First-principles data

We ran ωB97M-V//r2SCAN+rVV10 on the etch step *Ga + *OH + HF(g) → *Ga-F + H2O(g) (HF turning OH into H2O) on slab of GaN(0001) passivated with OH on ¾ of its uppermost Ga atoms and H2O on the remaining ¼ (lateral cell area of 1.05 nm²) (remark: not checked against measurements; the polar slab has an unscreened field; the surface is metastable, as it has a lower form) and found that its adsorption energy before reaction (negative if bound) is -0.73 eV, its reaction energy from the separated reactants to the separated products is -0.24 eV, its reaction energy from the separated reactants to the separated products, at the best site found is -0.31 eV, its E(adsorbed products) − E(separated reactants) is -0.68 eV and its reaction energy of the product desorption step is 0.43 eV.
When the etch step (*O)3SiCl + Cl2(g) → (*O)2SiCl2 + *OCl (Cl2 breaking the Si-O back bond) on SiO2 (amorphous, OH surface density 4.1/nm²) (scission of the 1.64 Å bond at the Si with starting bonds Si-O 1.61, 1.63, 1.64 Å and Si-Cl 2.01 Å, in-plane cell area 1.45 nm²) is calculated with HSE06-D3(BJ)//r2SCAN+rVV10 (remark: not checked against measurements; one patch of a glass that a learned potential made; one site of one small amorphous model; the surface is metastable, as it has a lower form), the reactant adsorption energy (negative if bound) is -0.49 eV, the reaction energy from separated reactants to product is 0.32 eV and the reaction energy from separated reactants to product at the most favorable site found is -0.23 eV.
We ran HSE06-D3(BJ)//r2SCAN+rVV10 on the etch step (*O)(*Si)(*SiF)SiF + HF(g) → (*Si)(*SiF)SiF2···*OH (HF adding across the Si-O back bond; O inserted in one of its back bonds) on (2×1)-reconstructed Si(100) surface with each dimer atom capped by a single F (periodic slab with a lateral area of 1.18 nm²) (remark: not checked against measurements) and found that its reactant adsorption energy (negative if bound) is -0.34 eV, its reaction energy from separated reactants to product is 0.42 eV and its reaction energy from separated reactants to product at the most favorable site found is 0.14 eV.
We ran rev-vdW-DF2//r2SCAN+rVV10 on the reaction N-H* + ZnEt2 → N-ZnEt* + C2H6 (first ligand exchange) on β-Si3N4(0001) with 6.0 NH2 and 6.0 NH per nm² (1.50 nm² cell) (remark: not checked against measurements) and found that its adsorption energy before reaction (negative if bound) is -0.52 eV, its reaction energy from separated reactants to separated products is -0.85 eV, its reaction energy at the most stable site found, from separated reactants to separated products is -1.03 eV, its reaction energy excluding product desorption (separated reactants to adsorbed products) is -1.06 eV and its E_des (product) is 0.21 eV.
We ran RPBE//r2SCAN+rVV10 on the reaction OH* + EtSH → SEt* + H2O (surface group's replacement) on hydroxylated ZnO (wurtzite) (0001), 5.6 bridging OH/nm^2 (1.08 nm² slab cell) (remark: not checked against measurements; the polar slab has an unscreened field) and found that its adsorption energy before reaction (negative if bound) is 0.27 eV.
When the reaction SiH4(g) → SiH3* + H* (dissociative adsorption) at neighbouring atoms of two dimers in one row (bare Ge and bare Ge) on clean Ge(001)-2x1 (2.56 nm² slab cell) is calculated with r2SCAN+rVV10 (remark: not checked against measurements), the adsorption energy before reaction (negative if bound) is -0.37 eV and the reaction energy relative to the separated reactants is -1.32 eV.
We ran r2SCAN+rVV10 on the reaction AsH3(g) → AsH2* + H* (dissociative adsorption) at the two atoms of one dimer (bare Si and bare Si) on clean Si(001)-(2×1) surface with one P substituted just below the reaction site (2.36 nm² slab cell) (remark: not checked against measurements; the adsorbed state is at another site) and found that its adsorption energy before reaction (negative if bound) is -1.01 eV.
When the reaction Ga(CH3)3(g) → Ga(CH3)2* + CH3* (dissociative adsorption; Ga(CH3)2 goes to the Ge atom and CH3 to the Si atom) at neighbouring atoms of two dimers in one row (bare Si and bare Ge) on hydrogen-passivated (2×1) reconstruction of the silicon (001) surface, outside the reaction site (2.36 nm² slab cell) is calculated with HSE06-D3(BJ)//r2SCAN+rVV10 (remark: not checked against measurements), the adsorption energy before reaction (negative if bound) is -0.87 eV and the reaction energy relative to the separated reactants is -3.01 eV.
When the reaction Al(CH3)3(g) → Al(CH3)2* + CH3* (dissociative adsorption; Al(CH3)2 goes to the C atom and CH3 to the Si atom) at an atom of a step's edge and the lower terrace's nearest (bare C and bare Si) on stepped (0001) surface of 4H-SiC (bilayer step height), all other surface sites capped by H (2.62 nm² slab cell) is calculated with HSE06-D3(BJ)//r2SCAN+rVV10 (remark: not checked against measurements), the adsorption energy before reaction (negative if bound) is -0.57 eV and the reaction energy relative to the separated reactants is -4.16 eV.
We ran RPBE//r2SCAN+rVV10 on the etch step *Al + *OH + HBr(g) → *Al-Br + H2O(g) (HBr turning OH into H2O; once the site has reacted with 1 HBr) on Al2O3(0001) (α phase, clean surface) (periodic slab with a lateral area of 1.37 nm²) (remark: not checked against measurements) and found that its reactant adsorption energy (negative if bound) is -0.48 eV, its reaction energy from separated reactants to separated products is -0.14 eV, its final-state energy relative to the separated reactants (products still adsorbed) is -0.78 eV and its energy required to desorb the volatile reaction product is 0.64 eV.
We ran RPBE//r2SCAN+rVV10 on the reaction SiH2Cl2(g) → SiH2Cl* + Cl* (dissociative adsorption) at the two atoms of one dimer (bare Si and bare Si) on hydrogen-covered Si(001)-(2×1) surface, apart from the reaction site, with one antimony atom directly underneath that site (2.36 nm² slab cell) (remark: not checked against measurements) and found that its adsorption energy before reaction (negative if bound) is 0.25 eV and its reaction energy relative to the separated reactants is -0.76 eV.
We ran r2SCAN+rVV10 on the reaction ZnEt2 → ZnEt* + Et* (dissociative adsorption) on Mo(110)-(2×1)-O surface (0.5 ML, threefold hollow sites) (1.12 nm² slab cell) (remark: not checked against measurements) and found that its adsorption energy before reaction (negative if bound) is -1.28 eV and its reaction energy relative to the separated reactants is -1.89 eV.